Calculated properties

Crystal	Space group	Theory	Result
SrCaAsI	R3m, rhombohedral	r²SCAN	mean electron mass 0.44 m_e
ScZn2	P6/mmm	PBEsol	lowest optical phonon at the zone centre (negative if imaginary) 115.7 cm⁻¹